Simulation summary

With rev-vdW-DF2 with HSE06 band edges, we obtain for interstitial Ni in Al8SbAs7 (F-43m) (an ordered alloy, with the pure elements as reservoirs) (remark: a lower state may be missing; not checked against measurements) a formation energy with Fermi level in mid gap of 1.15 eV and a most stable charge with Fermi level in mid gap of 0.00 e.
Calculations on Ta$_\text{i}$ in luzonite-type AlAs$_4$Ga$_3$ (ordered alloy, chemical potentials referenced to the elemental phases) with r2SCAN with HSE06 band edges (remark: a lower state may be missing; not checked against measurements) yield a formation energy with Fermi level in mid gap of 3.87 eV and a most stable charge with Fermi level in mid gap of 2 e.
With rev-vdW-DF2 with HSE06 band edges, we obtain for Sn$_\text{Pb}$ in rock-salt lead monoselenide (atoms exchanged with reservoirs of the pure elements) (remark: not checked against measurements) a formation energy with Fermi level in mid gap of 0.19 eV and a most stable charge with Fermi level in mid gap of 0.00 e.
With HSE, we obtain for Sr on Ce's site in ceria (CeO2) (Fm-3m) (with the pure elements as reservoirs) (remark: a hybrid suits this metal reservoir poorly; not checked against measurements) a formation energy with Fermi level in mid gap of 5.83 eV, a most stable charge with Fermi level in mid gap of -2 e, a formation energy with Fermi level at valence band top (charge +2) of 4.74 eV, a formation energy with Fermi level at valence band top (charge 0) of 6.89 eV and a formation energy with Fermi level at valence band top (charge -2) of 9.46 eV.
With HSE, we obtain for Pt$_\text{i}$ in stibnite diantimony trisulfide (Pnma, orthorhombic) (atoms exchanged with reservoirs of the pure elements) (remark: a lower state may be missing; a hybrid suits this metal reservoir poorly; not checked against measurements) a formation energy with Fermi level in mid gap of 0.41 eV, a most stable charge with Fermi level in mid gap of 0.00 e, a formation energy with Fermi level at valence band top (charge +4) of -2.34 eV, a formation energy with Fermi level at valence band top (charge +2) of -0.99 eV, a formation energy with Fermi level at valence band top (charge 0) of 0.41 eV and a formation energy with Fermi level at valence band top (charge -2) of 2.73 eV.
With rev-vdW-DF2 with HSE06 band edges, we obtain for interstitial Ag in Pb2ZrTiO6 (R3m) (with the pure elements as reservoirs) (remark: a lower state may be missing; not checked against measurements) a formation energy with Fermi level in mid gap of 2.90 eV and a most stable charge with Fermi level in mid gap of 1 e.
Calculations on Co$_\text{Li}$ in ferroelectric lithium metatantalate (R3c, rhombohedral) (atoms exchanged with reservoirs of the pure elements) with HSE (remark: a hybrid suits this metal reservoir poorly; not checked against measurements) yield a formation energy with Fermi level in mid gap of 0.88 eV, a most stable charge with Fermi level in mid gap of 1 e, a formation energy with Fermi level at valence band top (charge +4) of -5.10 eV, a formation energy with Fermi level at valence band top (charge +3) of -4.69 eV, a formation energy with Fermi level at valence band top (charge +2) of -3.74 eV and a formation energy with Fermi level at valence band top (charge +1) of -1.83 eV.
Calculations on interstitial Ag in FeSi-type RuSi (P213) (with the pure elements as reservoirs) with rev-vdW-DF2 with HSE06 band edges (remark: an unsure finite-size correction; a lower state may be missing; the guest may have taken a host atom's site; not checked against measurements) yield a formation energy with Fermi level in mid gap of 6.74 eV and a most stable charge with Fermi level in mid gap of 1 e.